DFT results

r²SCAN+rVV10 predicts that one Kr atom in amorphous MgSiO3 (at one cell's lowest site, centred 2.3 Å from the nearest atom of the undisturbed glass, closest contact Kr to O 2.71 Å, at rest) (remark: a learned potential made the glass) has a Bader effective charge of krypton of -0.01 e, a Δr_max of the host atoms of 0.53 Å and a strain energy of the glass network of 0.54 eV.